Calculated properties

* ZnTe in F-43m, cubic, Si_{Zn} defect: r²SCAN+rVV10 with HSE06 band edges (remark: a charge may not be stable) zero-phonon energy for electron capture at a centre of charge +1 1.26 eV, relaxation energy E_rel (electron capture, initial charge +1) 0.42 eV, PL band width W(300 K) for electron capture by the +1 state 0.35 eV
* rutile SnO2, Mo_{Sn} defect: HSE06 zero-phonon energy for electron capture at a centre of charge +2 1.70 eV, relaxation energy E_rel (electron capture, initial charge +2) 0.82 eV, average phonon energy for electron capture in charge state +2 81 meV, lower bound on the Huang–Rhys factor S for electron capture in charge state +2 10.1, classical electron capture barrier for charge state +2 0.24 eV, Eem (radiative e⁻ capture, initial charge +2) 0.88 eV
* periclase (MgO), Ba_{Mg} defect: DD-RSH-CAM zero-phonon energy for electron capture at a centre of charge +1 6.79 eV, relaxation energy E_rel (electron capture, initial charge +1) 1.23 eV, average phonon energy for electron capture in charge state +1 73 meV, lower bound on the Huang–Rhys factor S for electron capture in charge state +1 16.8, classical electron capture barrier for charge state +1 6.31 eV, Eem (radiative e⁻ capture, initial charge +1) 5.56 eV
* 2H-MoS2 in P63/mmc, Au on Mo's site: DD-RSH-CAM zero-phonon energy for electron capture at a centre of charge 0 0.78 eV, relaxation energy E_rel (electron capture, initial charge 0) 0.04 eV, Eem (radiative e⁻ capture, initial charge 0) 0.74 eV, PL band width W(300 K) for electron capture by the 0 state 0.11 eV
* wurtzite GaN in P63mc, hexagonal, Pt_{Ga} defect: r²SCAN with HSE06 band edges zero-phonon energy for electron capture at a centre of charge +1 2.06 eV, relaxation energy E_rel (electron capture, initial charge +1) 0.49 eV, average phonon energy for electron capture in charge state +1 68 meV, lower bound on the Huang–Rhys factor S for electron capture in charge state +1 7.3, classical electron capture barrier for charge state +1 1.25 eV, PL band width W(300 K) for electron capture by the +1 state 0.46 eV
* ZnInGaO4 in R3m, rhombohedral, Au_{In} defect: DD-RSH-CAM zero-phonon energy for electron capture at a centre of charge +2 2.35 eV, relaxation energy E_rel (electron capture, initial charge +2) 1.44 eV, average phonon energy for electron capture in charge state +2 68 meV, lower bound on the Huang–Rhys factor S for electron capture in charge state +2 21.3, classical electron capture barrier for charge state +2 0.14 eV, Eem (radiative e⁻ capture, initial charge +2) 0.91 eV
* cubic InP in F-43m, cubic, Pd_{In} defect: HSE06 zero-phonon energy for electron capture at a centre of charge 0 0.86 eV, relaxation energy E_rel (electron capture, initial charge 0) 0.15 eV, average phonon energy for electron capture in charge state 0 31 meV, lower bound on the Huang–Rhys factor S for electron capture in charge state 0 4.7, classical electron capture barrier for charge state 0 0.87 eV, Eem (radiative e⁻ capture, initial charge 0) 0.71 eV
* corundum-type Ga2O3, B_{O} defect: r²SCAN with HSE06 band edges (remark: an unsure finite-size correction) zero-phonon energy for electron capture at a centre of charge +5 2.76 eV, relaxation energy E_rel (electron capture, initial charge +5) 1.73 eV, PL band width W(300 K) for electron capture by the +5 state 0.72 eV
* cubic Sc2O3, Mg_{i} defect: r²SCAN with HSE06 band edges (remark: a lower state may be missing; the carriers may be the host's own) ZPL (h⁺ capture at q = +1) 4.64 eV, relaxation energy for hole capture in charge state +1 1.03 eV, average phonon energy for hole capture in charge state +1 62 meV, lower bound on the HR factor for hole capture at charge +1 16.6, classical barrier height Eb for nonradiative h⁺ capture at q = +1 3.16 eV, FWHM at 300 K of the luminescence from hole capture by a centre of charge +1 0.65 eV
* α-Si3N4, Ta_{Si} defect, Wyckoff 6c, CN = 4 (N), d_avg = 1.74 Å: HSE06 (remark: this method missed its lab check on levels) ZPL (h⁺ capture at q = 0) 3.45 eV, relaxation energy for hole capture in charge state 0 0.67 eV, average phonon energy for hole capture in charge state 0 112 meV, lower bound on the HR factor for hole capture at charge 0 5.9, classical barrier height Eb for nonradiative h⁺ capture at q = 0 2.90 eV, peak emission energy Eem for hole capture at charge 0 (if radiative) 2.78 eV
* α-Al2O3 in R-3c, rhombohedral, Fe_{i} defect: HSE06 (remark: a lower state may be missing; this method missed its lab check on levels) zero-phonon energy for electron capture at a centre of charge +3 6.18 eV, relaxation energy E_rel (electron capture, initial charge +3) 1.14 eV, average phonon energy for electron capture in charge state +3 92 meV, lower bound on the Huang–Rhys factor S for electron capture in charge state +3 12.4, classical electron capture barrier for charge state +3 5.59 eV, Eem (radiative e⁻ capture, initial charge +3) 5.04 eV
* ferroelectric LiNbO3, Cu_{i} defect: HSE06 (remark: a lower state may be missing; the guest may have taken a host atom's site; this method missed its lab check on levels) ZPL (h⁺ capture at q = +1) 3.13 eV, relaxation energy for hole capture in charge state +1 1.29 eV, average phonon energy for hole capture in charge state +1 55 meV, classical barrier height Eb for nonradiative h⁺ capture at q = +1 0.65 eV, peak emission energy Eem for hole capture at charge +1 (if radiative) 1.84 eV, FWHM at 300 K of the luminescence from hole capture by a centre of charge +1 0.71 eV
* tetragonal PbTiO3, Co_{Pb} defect: r²SCAN with HSE06 band edges (remark: this method missed its lab check on levels) zero-phonon energy for electron capture at a centre of charge +1 1.77 eV, relaxation energy E_rel (electron capture, initial charge +1) 1.38 eV, average phonon energy for electron capture in charge state +1 57 meV, lower bound on the Huang–Rhys factor S for electron capture in charge state +1 24.3, classical electron capture barrier for charge state +1 0.03 eV
* cubic SrTiO3 in Pm-3m, cubic, Ga_{Sr} defect: r²SCAN with HSE06 band edges (remark: this method missed its lab check on levels) ZPL (h⁺ capture at q = -1) 2.60 eV, relaxation energy for hole capture in charge state -1 1.75 eV, average phonon energy for hole capture in charge state -1 25 meV, lower bound on the HR factor for hole capture at charge -1 70.5, classical barrier height Eb for nonradiative h⁺ capture at q = -1 0.10 eV, FWHM at 300 K of the luminescence from hole capture by a centre of charge -1 0.74 eV
* cubic BAs in F-43m, cubic, La_{B} defect: HSE06 (remark: not converged with the cell's size) zero-phonon energy for electron capture at a centre of charge +1 1.46 eV, relaxation energy E_rel (electron capture, initial charge +1) 0.14 eV, average phonon energy for electron capture in charge state +1 38 meV, lower bound on the Huang–Rhys factor S for electron capture in charge state +1 3.8, classical electron capture barrier for charge state +1 3.01 eV, Eem (radiative e⁻ capture, initial charge +1) 1.32 eV
* zinc-blende AlP in F-43m, interstitial W: DD-RSH-CAM (remark: a lower state may be missing; this method missed its lab check on levels) ZPL (h⁺ capture at q = 0) 1.46 eV, relaxation energy for hole capture in charge state 0 0.19 eV, average phonon energy for hole capture in charge state 0 45 meV, lower bound on the HR factor for hole capture at charge 0 4.2, classical barrier height Eb for nonradiative h⁺ capture at q = 0 2.12 eV, peak emission energy Eem for hole capture at charge 0 (if radiative) 1.27 eV
* diamond-cubic Ge in Fd-3m, cubic, Rh_{Ge} defect: HSE06 (remark: an unsure finite-size correction; this method missed its lab check on levels) zero-phonon energy for electron capture at a centre of charge 0 0.38 eV
* YAl3N4 in Cm, monoclinic, Hf_{Al} defect, chemically ordered alloy, 2a site, 4 N neighbors, mean bond length 1.95 Å: DD-RSH-CAM (remark: this method missed its lab check on levels) ZPL (h⁺ capture at q = 0) 4.11 eV, relaxation energy for hole capture in charge state 0 0.95 eV, average phonon energy for hole capture in charge state 0 65 meV, lower bound on the HR factor for hole capture at charge 0 14.7, classical barrier height Eb for nonradiative h⁺ capture at q = 0 2.62 eV, peak emission energy Eem for hole capture at charge 0 (if radiative) 3.16 eV
* MgAl2O4 spinel in Fd-3m, Cr on Mg's site: DD-RSH-CAM (remark: this method missed its lab check on levels) ZPL (h⁺ capture at q = 0) 4.78 eV, relaxation energy for hole capture in charge state 0 1.50 eV, average phonon energy for hole capture in charge state 0 85 meV, lower bound on the HR factor for hole capture at charge 0 17.6, classical barrier height Eb for nonradiative h⁺ capture at q = 0 1.80 eV, peak emission energy Eem for hole capture at charge 0 (if radiative) 3.28 eV
* h-BN, Re_{B} defect: DD-RSH-CAM zero-phonon energy for electron capture at a centre of charge +1 3.71 eV, relaxation energy E_rel (electron capture, initial charge +1) 0.48 eV, average phonon energy for electron capture in charge state +1 119 meV, classical electron capture barrier for charge state +1 5.39 eV, Eem (radiative e⁻ capture, initial charge +1) 3.23 eV, PL band width W(300 K) for electron capture by the +1 state 0.57 eV
* Cu2O in Pn-3m, Ru on Cu's site: r²SCAN with HSE06 band edges zero-phonon energy for electron capture at a centre of charge +1 1.04 eV, relaxation energy E_rel (electron capture, initial charge +1) 0.06 eV, PL band width W(300 K) for electron capture by the +1 state 0.13 eV
* tungstenite (WS2) in P63/mmc, hexagonal, Si_{W} defect: HSE06 ZPL (h⁺ capture at q = -2) 0.85 eV, relaxation energy for hole capture in charge state -2 0.05 eV, peak emission energy Eem for hole capture at charge -2 (if radiative) 0.80 eV, FWHM at 300 K of the luminescence from hole capture by a centre of charge -2 0.12 eV
* diamond cubic Si, Br_{Si} defect: HSE06 (remark: a charge may not be stable) zero-phonon energy for electron capture at a centre of charge +2 0.89 eV, relaxation energy E_rel (electron capture, initial charge +2) 0.03 eV, Eem (radiative e⁻ capture, initial charge +2) 0.86 eV, PL band width W(300 K) for electron capture by the +2 state 0.09 eV
* CuAu-ordered GaAlAs2, Ta_{i} defect, alloy with an ordered atomic arrangement: HSE06 (remark: a lower state may be missing; this method missed its lab check on levels) zero-phonon energy for electron capture at a centre of charge +2 0.94 eV, relaxation energy E_rel (electron capture, initial charge +2) 0.18 eV, average phonon energy for electron capture in charge state +2 25 meV, lower bound on the Huang–Rhys factor S for electron capture in charge state +2 7.0, classical electron capture barrier for charge state +2 0.83 eV, Eem (radiative e⁻ capture, initial charge +2) 0.76 eV